According to r2SCAN+rVV10 with HSE06 band edges, the point defect Cr_i in triclinic Ge4Se3S (P-1) (ordered alloy) (remark: a lower state may be missing; a charge may not be stable; a further charge may be stable) has a highest stable charge of 3 e.

At the rev-vdW-DF2 level, AlH(CH3)Cl/CoAl(110) with mixed Al/Co termination (remark: this method missed its lab check; some starts fell apart, so it may be short-lived) shows an adsorption energy (negative if bound) of -2.73 eV and a formation energy (against Al(s), CH4(g), HCl(g) and H2(g)) of -2.76 eV.

According to CCSD(T)//ωB97X-D3(BJ), the ion-pair process e⁻ + SnCl2(CO) → [SnCl2]⁻ + [CO]⁺ + e⁻ (gas phase) (remark: not checked against measurements) has a thermochemical threshold energy at 0 K of 12.58 eV.

According to r2SCAN+rVV10, a free-standing (101) film of 5 cation layers cut from tetragonal (P42/nmc) Hf0.5Zr0.5O2 (indexed on a 3.6 × 3.6 × 5.2 Å cell, Hf and Zr in alternate planes, with 4 × (O replaced by NH) on each face per 45 Å² cell) (remark: not checked against measurements; sensitive to the arrangement of H) has a magnitude of the difference between its faces' vacuum levels of 0.06 eV and a change in ionisation energy from the bare film (from the bulk band edge, mean of both faces) of -1.65 eV.

At the HSE06 level, interstitial Ru in wurtzite GaN (P63mc) (in its lowest form at each charge) (remark: the spin is unsure; not checked against measurements) shows a lowest principal value of the elastic dipole (positive if it expands the crystal) (charge 0) of 23.1 eV, a middle principal value of the elastic dipole (positive if it expands the crystal) (charge 0) of 23.5 eV and a highest principal value of the elastic dipole (positive if it expands the crystal) (charge 0) of 31.7 eV.

According to G₀W₀@r2SCAN + r2SCAN relaxation energies, the point defect W_i in YAG (Al5Y3O12) (remark: a lower state may be missing; spin-orbit coupling matters here, and is left out; less sure for a partly filled d or f shell; a charge may not be stable; the host's gap may be too narrow; not converged with the cell's size; not checked against measurements) has a transition level above valence band (+1/0) of 5.47 eV.

According to harmonic transition-state theory on RPBE//rev-vdW-DF2, the TaN(10-11) surface reaction Ta(CH3)3Cl2* → Ta(CH3)3Cl* + Cl* (ε phase, N-terminated slab) (remark: it probably has a faster way to split) has a log10 of the forward rate constant in s⁻¹ (200 °C) of 10.8, a log10 of the forward rate constant in s⁻¹ (300 °C) of 11.2, a log10 of the forward rate constant in s⁻¹ (400 °C) of 11.4, a log10 of the backward rate constant in s⁻¹ (300 °C, per site at unit coverages) of -2.5 and a log10 of the reaction probability per collision from the gas (300 °C) of 0.0.

At the RPBE-D3//r2SCAN+rVV10 level, SiMe3Cl adsorbed on amorphous Al2O3 with 7.2 OH per nm² (intact molecule, surface coverage 0.90 nm^-2) (remark: not checked against measurements; one small patch, and a learned potential made the glass; the surface is metastable, as it has a lower form; at best metastable, as a reacted form is lower in r2SCAN+rVV10) shows an adsorption energy (negative if bound) of -0.68 eV.

According to RPBE//rev-vdW-DF2, SiI2 adsorbed on the Si-terminated CoSi2(111) surface (remark: the same calculation in rev-vdW-DF2 missed its lab check) has an adsorption energy (negative if bound) of -1.61 eV and a formation energy (against HI(g), SiH4(g) and H2(g)) of -1.64 eV.

At the r2SCAN+rVV10 level, Ti_3/1T-HfS2 (monolayer) (most stable flat-lying geometry) shows a shortest Ti-Ti distance within the cluster of 3.20 Å, a shortest distance to a surface S atom of 2.31 Å, a net Bader charge on the cluster of 3.31 e, a net Hirshfeld spin moment on the cluster of 2.7 μB and an adhesion energy against the free cluster frozen in this shape (positive if bound) of 9.63 eV.

According to r2SCAN, S substituting for Si at the (111) twin boundary in MnP-type NiSi (0.88 solute atoms per nm²) has a shortest S-Si distance of 2.18 Å, a shortest S-Ni distance of 2.21 Å and an expansion normal to the boundary, relative to the clean one of 0.00 Å.

According to PBEsol ΔSCF on r2SCAN geometries, the point defect V_O in monoclinic ZrO2 (P21/c) (charge 0, on the O site with 4 Zr at 2.15 to 2.27 Å, atom: O with 4 Zr at 2.12 to 2.34 Å, 2.5 Å from the defect) (remark: such values missed their lab check) has a core-level O 1s binding-energy shift (relative to the same site in the perfect crystal) of 0.10 eV and a core-level O 1s binding-energy shift (relative to the mean over O's sites in the perfect crystal) of 0.32 eV.